First-principles data

SiO2(101) (α-cristobalite, 4.9 single silanols/nm²), band of the Si-O stretch of OH bonded to Si (mixed with the motion of the slab's own bonds; bend of OH bonded to Si; the higher in wavenumber of 2 such; 2 modes per cell) at the reacting site after the step O-SiH2I* + H2O → O-SiH2(OH)* + HI (earlier: SiH2I2 binds at O-H and loses I as HI), A_cell = 1.6 nm² by GGA-PBEsol (remark: the product may have lower forms) → mean length of the stretching bonds 1.633 Å
reaction RhCl(CO)2* + O* → RhCl(CO)* + CO2* on the Rh(100) surface by RPBE//rev-vdW-DF2 (remark: this method puts whole depositions too far uphill) → reaction energy (each species adsorbed separately) 0.35 eV
CH3F* dissociating to CH3* + F* on Al/Cu-terminated η2-CuAl(001) (b < c < a) by r2SCAN+rVV10//rev-vdW-DF2 (remark: not checked against measurements) → reaction energy (each species adsorbed separately) -2.69 eV
gaseous SiI(NMe2)2, name: bis(dimethylamido)iodosilicon by G0W0@ωB97X-D3(BJ)//ωB97X-D3(BJ) (remark: not checked against measurements) → binding energy of occupied level 7 (counted from the highest, with levels of like energy grouped) 10.4 eV, binding energy of occupied level 8 (counted from the highest, with levels of like energy grouped) 11.4 eV, binding energy of occupied level 9 (counted from the highest, with levels of like energy grouped) 11.8 eV, binding energy of occupied level 10 (counted from the highest, with levels of like energy grouped) 12.6 eV, binding energy of occupied level 11 (counted from the highest, with levels of like energy grouped) 13.3 eV, binding energy of occupied level 12 (counted from the highest, with levels of like energy grouped) 14.1 eV
clean Si(001)-(2×1) surface, gain peak (mostly the symmetric Si-H stretch of SiH2 bonded to C and Ge) in the infrared difference spectrum (after less before, reacting groups only, field normal to the surface, 20 cm-1 line width) of the step SiH3CH3(g) → SiH2CH3* + H* (at neighbouring atoms of two dimers in one row (bare Si and bare Ge)), A_cell = 2.4 nm² by r2SCAN+rVV10 (remark: not checked against measurements; the product may have lower forms) → infrared intensity gained (per cell, as that of one line of the same height) 30 km/mol
carbon on the oxygen site with added hydrogen near the interface of a-HfO2 on a-In3GaZn2O8, at a depth of 6.4 Å in amorphous In3GaZn2O8 from interface 2 by HSE (remark: one site in one model; a metastable level; the passivant doesn't stay bonded at the defect; includes a wider rearrangement of the stack; this method missed its lab check) → transition level above valence band of amorphous In3GaZn2O8 (+6/+5) 1.06 eV
CH3N(CH3)CHC(CH2)O on the Ni/Si-terminated NiSi(010) surface (b < a < c setting) by rev-vdW-DF2 (remark: this method missed its lab check) → formation energy (against CH4(g), H2O(g), NH3(g) and H2(g)) 3.35 eV
Ru [P63/mmc], ordered alloy with Cu on 1 of 16 Ru sites, neutral Ru15Cu cell of symmetry P-6m2, in tension along [0001], other stresses relaxed by r²SCAN (remark: run without spin, though a magnetic state lies lower at the highest stress) → true tensile stress (at 12.5% tensile strain) 33.0 GPa, true tensile stress (at 15% tensile strain) 32.6 GPa, true tensile stress (at 17.5% tensile strain) 32.1 GPa
the aqueous cleavage of the Al-O bond of Al(OH)F(H2O)-OAl(OH)2(H2O) (a cluster model of Al2O3) by H3PO4, 3 further explicit waters, etchant at 1 mol/L, a path on which the metal first binds the new group by r2SCAN-D4/SMD//B3LYP-D4 (remark: this method missed its lab check; includes the metal's uptake of water; the metal may hold too few waters; forms with a further bridge, which can be much lower, were left out) → Gibbs energy of the reactant complex relative to the separated reactants (25 °C) -68.5 kJ/mol, Gibbs energy of the first transition state relative to the separated reactants (Al-O forms, 25 °C) -28.9 kJ/mol, Gibbs energy of the intermediate relative to the separated reactants (with the bond whole and a new group other than water on the metal, 25 °C) -91.3 kJ/mol, Gibbs energy of the second transition state relative to the separated reactants (Al-O breaks, 25 °C) -34.6 kJ/mol, Gibbs energy of the product complex relative to the separated reactants (25 °C) -81.9 kJ/mol
hydroxylated (0001) surface of α-Al2O3 at a bridging OH coverage of 15.3 nm⁻², band of the bend of OH bonded to two Al (the 3rd highest in wavenumber of 4 such; one mode per cell) at the reacting site after the step O-H* + MoF6 → O-MoF5* + HF, A_cell = 1.4 nm² by rev-vdW-DF2 (remark: such values missed their lab check in r2SCAN+rVV10; the product may have lower forms) → harmonic wavenumber 780 cm-1
Zn at the Σ9 (114)[1-10] symmetric tilt grain boundary in bcc W, areal solute density 1.17 atoms/nm² by GGA-PBEsol (remark: the same calculation in r2SCAN missed its lab check) → segregation energy from its most stable site in bulk W (negative if bound) (most stable site) -0.86 eV
p(2×2)-O/Ir(111) (0.25 ML, fcc hollow), I atom (bonded to Ti) of intact adsorbed TiI4, surface coverage 0.98 nm⁻² by PBEsol ΔSCF on r2SCAN+rVV10 geometries (remark: its lab check passed, but had no case like this; at best metastable, as a reacted form is lower; a bond of the surface opens) → core-level I 3d5/2 binding energy (from the Fermi level, calibrated to one measured line) 618.50 eV
polar orthorhombic (Pca21) ZrO2 with Er on 6.25% of the cation sites and compensating vacancies on 1.56% of the O sites, clamped to the polar phase's (111) plane at +2% biaxial strain, in its own lowest orientation, one quasi-random Zr30Er2O63 cell by GGA-PBEsol (remark: not checked against measurements) → shortest edge of the pseudocubic cell 5.106 Å, middle edge of the pseudocubic cell 5.130 Å, longest edge of the pseudocubic cell 5.302 Å
SiH3N(CH3)2 adsorbed on Ni-terminated δ-Ni2Si(100) (axes b < a < c) precovered with 5.7 Cl per nm², lateral cell area: 1.05 nm² by rev-vdW-DF2 (remark: the layer rearranges into a higher form than its reference, and a lower one may exist; it may split as it lands) → shortest bond from adsorbate Si to surface Ni 2.27 Å, shortest bond from adsorbate H to surface Ni 1.54 Å, longest C-N bond length within the adsorbate 1.46 Å, N-Si bond length within the adsorbate 1.71 Å, longest Si-H bond length within the adsorbate 1.87 Å
GaSb(110) (clean surface), etch step *SbH + HBr(g) → Br (on 1 Ga) + *SbH-H (HBr splitting its H-Br bond; once the site has reacted with 1 HBr), 1.58 nm² slab model by r2SCAN+rVV10 (remark: charges from the smooth valence density) → Bader charge of the reacting Ga atom at the transition state 0.52 e, Bader charge of the reacting Sb atom at the transition state 0.09 e, Bader charge of the reacting Br atom at the transition state -0.40 e, Bader charge of the reacting H atom at the transition state 0.01 e
a-InGaZnO (In:Ga:Zn = 3:2:1), H atom (of a hydroxyl; nearest O at 1.001 and 1.53 Å; its O has In at 2.14 Å (which has 5 O), In at 2.20 Å (6 O)) at interstitial H (charge -1; as a hydroxyl; nearest metals Ga at 2.3 Å, In at 2.3 Å, In at 2.6 Å, In at 2.9 Å and Ga at 2.9 Å) by r²SCAN (remark: such values missed their lab check, which had only other elements; a learned potential made the glass; it may ionize in a larger cell; metals trap two of the electrons, and in HSE06 such forms are almost never as stable as charge +1) → quadrupole coupling C_Q of ²H 0.183 MHz, field-gradient asymmetry η 0.19
the reaction AlH(CH3)2* → AlH(CH3)* + CH3* on Al-terminated Al3Ta(110) precovered with 17.2 Al per nm², 1.4 nm² cell by r2SCAN+rVV10//rev-vdW-DF2 (remark: the same calculation in rev-vdW-DF2 missed its lab check on clean surfaces' barriers; the surface itself rearranges; the barrier may be too high, as the path starts above the reactants' lowest state) → reverse activation barrier from the separately adsorbed products 0.04 eV
SiO2/4H-SiC (polar faces, model 4), C atom (bonded to 1 C at 1.61 Å and 3 Si at 1.89 to 1.94 Å; 1.3 Å from the defect's centre; 1.2 Å into the 4H-SiC from the interface at the Si face (0001) of 4H-SiC) at a regular C-C bond with added 2 H (charge 0; 0.6 Å into the 4H-SiC from the interface at the Si face (0001) of 4H-SiC) in a stack by r2SCAN ΔSCF on HSE06 geometries (remark: atoms' shifts narrowly missed their lab check; one small model of the interface; the named bond stays whole, and another breaks) → core-level C 1s binding-energy shift (relative to the same atom without the defect) -0.01 eV
the aqueous conversion of [Hg(C3H2O4)(OH)(H2O)]⁻ (T-shaped, singlet, ligand bound by 1 carboxyl O) to [Hg(C3H3O4)(OH)2]⁻ (T-shaped, singlet, ligand bound by 1 carboxyl O, protonated at carboxyl O), balanced by liquid water; ligand, in any protonation state: malonate by PBE0-D3(BJ)/SMD//B3LYP-D4 with no outer waters (remark: not checked against measurements) → standard Gibbs energy change at 25 °C 6.7 kJ/mol
Σ43 (335)[1-10] symmetric tilt grain boundary in fcc Cu, loaded along the interface normal at 0 K with lateral lattice parameters held, 44-site bicrystal, 2.5 Å narrowest in-plane repeat, 12 Å between GBs, 450 eV cutoff, strain with respect to the clean bicrystal's length by r²SCAN (remark: the cell's two boundaries interact) → distance between the Cu-Cu neighbours that the load stretches most (at the highest stress) 3.82 Å, radius of the largest void, to the nearest nucleus (at the highest stress) 2.2 Å, largest lateral slip between neighbouring atoms (at the highest stress) 0.6 Å
regular Si-Si bond adjacent to the SiO2-on-relaxed-Si0.25Ge0.75(001) interface, 0.7 Å into the Si0.25Ge0.75 from interface 2, total charge 0, reaction: Si-Si + HF → Si-F + H-Si by HSE06 + transition-state theory with a kT/h prefactor (remark: one path at one site in one model; not checked against measurements) → log10 of the zero-point-corrected forward rate per second (at 125 °C) -8.3, log10 of the zero-point-corrected forward rate per second (at 400 °C) 0.6, log10 of the zero-point-corrected reverse rate per second (at 125 °C) -8.5, log10 of the zero-point-corrected reverse rate per second (at 400 °C) 0.5
oxygen vacancy with incorporated nitrogen near the interface between amorphous Al2O3 and the amorphous InGaZnO4 beneath it, at a depth of 0.2 Å in amorphous InGaZnO4 from interface 1 by TASK (remark: one site in one model; the defect moves or rebonds away from this site; includes a wider rearrangement of the stack; its depth differs with its charge; the same calculation in HSE06 missed its lab check) → transition level above valence band of amorphous InGaZnO4 (+5/+4) 1.43 eV, transition level above valence band of amorphous InGaZnO4 (+5/0) 1.33 eV, transition level above valence band of amorphous InGaZnO4 (+4/-1) 1.29 eV
aluminum nitride, substitutional Cr on the Al site, charge -1, spin 2, about C3v symmetry, nucleus: Cr with 4 N at 2.03 to 2.07 Å, part of the defect and with the most spin by DD-PBE0 on HSE06 geometries → net spin on the atom (in its Voronoi cell) 3.570 electrons
aqueous cleavage of the Hf-O bond of Hf(OH)3-OAl(OH)2(H2O) (a cluster model of doped or mixed HfO2) by water, 3 extra explicit H2O, pure water, hydrolysis reaction by PBE0-D3(BJ)/SMD//B3LYP-D4 (remark: this method missed its lab check; the metal has fewer neighbors than in many solids, so may react far more easily than its film; the metal may hold too few waters; ωB97M-V's barriers on metals are below measured ones; forms with a further bridge, which can be much lower, were left out) → Gibbs energy barrier at 25 °C (largest rise from the reactants or any minimum reached first) 57.0 kJ/mol, log10 of the Eyring rate per bond in s⁻¹ (25 °C, in pure water) 2.8
amorphous In-Ga-Zn oxide (In:Ga:Zn = 3:1:2), O atom (bonded to 1 In and 2 Ga; to 2 In and 2 Ga without the defect; 3.03 Å from the defect) at an O vacancy (charge +2; the missing O was bonded to 1 In, 1 Ga and 1 Zn; nearest metals Zn at 1.8 Å, Ga at 2.0 Å, In at 2.6 Å, In at 3.3 Å and In at 3.4 Å) by r²SCAN (remark: not checked against measurements; a learned potential made the glass; the structure isn't a minimum in HSE06; without the cell's charged background, about 0.2 eV higher per unit of positive charge; with the core hole its sign may differ) → initial-state O 1s binding-energy shift (relative to its element's mean in the defect-free film) 0.19 eV, initial-state O 1s binding-energy shift (relative to the same atom without the defect) -0.19 eV
RuCl2(CO)3* + AlH3* → RuCl(CO)3* + AlH3Cl* on RuAl(110) (Al/Ru termination) by RPBE//rev-vdW-DF2 (remark: this method puts whole depositions too far uphill) → reaction energy (each species adsorbed separately) -0.42 eV
wurtzite ZnO [P63mc], S on O's site next to S on O's site, charge +1, spin 1/2, about Cs symmetry, nucleus: Zn with 2 O at 1.89 Å and 2 S at 2.27 Å, 2.27 Å from the atom with the most spin by DD-PBE0 on HSE06 geometries (remark: this charge is never the stable one) → net spin on the atom (in its Voronoi cell) 0.028 electrons
non-crystalline In-Zn oxide of metal composition In:Zn = 1:2, O atom (bonded to 2 In and 2 Zn; 2.94 Å from the defect) at interstitial H (charge -1; as a hydroxyl; nearest metals Zn at 2.5 Å, Zn at 2.5 Å, In at 2.7 Å, In at 2.9 Å and Zn at 3.0 Å) by r²SCAN (remark: not checked against measurements; a learned potential made the glass; it may ionize in a larger cell; metals trap two of the electrons, and in HSE06 such forms are almost never as stable as charge +1; includes a lasting rearrangement of the glass; without the cell's charged background, about 0.2 eV higher per unit of positive charge; with the core hole its sign may differ) → initial-state O 1s binding-energy shift (relative to its element's mean in the defect-free film) 0.07 eV, initial-state O 1s binding-energy shift (relative to the same atom without the defect) 0.14 eV
am-Ga2O3, Ga atom (bonded to 4 O; 3.66 Å from the defect) at interstitial H (charge -1; as H on metal; nearest metals Ga at 1.6 Å, Ga at 2.0 Å, Ga at 3.1 Å, Ga at 3.6 Å and Ga at 3.6 Å) by HSE06 on r2SCAN geometries (remark: such values missed their lab check; a learned potential made the glass; usually not the lowest form at this charge) → quadrupole coupling C_Q of ⁷¹Ga 16.7 MHz
h-boron nitride [P6_3/mmc, no. 194], substitutional O on the N site adjacent to antisite N on the B sublattice, at the measured lattice, charge 0, Cs symmetry, atom: the defect's O, with 2 B as neighbours by HSE → single-atom (Einstein) wavenumber (stiffest axis, with all other atoms held) 949 cm-1
4H-SiC [P63mc], Cl on C's site next to Sc on Si's site, 4H polytype, charge +1, spin 1/2, on the quasi-cubic site of C and the quasi-cubic site of Si, about Cs symmetry, nucleus: Cl with 3 Si at 2.24 to 2.53 Å and 1 Sc at 2.49 Å, part of the defect, 2.53 Å from the atom with the most spin by r2SCAN on HSE06 geometries (remark: the sign means little, as η is near 1) → quadrupole coupling eQVzz/h of ³⁵Cl 15.6 MHz
non-crystalline In-Ga oxide of metal composition In:Ga = 1:5, Ga atom (bonded to 4 O at 1.85 to 1.88 Å) (the lower in coupling of 2 such), defect-free, melt-quenched sample 5 by r²SCAN (remark: such values missed their lab check; a learned potential made the glass) → quadrupole coupling C_Q of ⁷¹Ga 6.6 MHz, field-gradient asymmetry η 0.81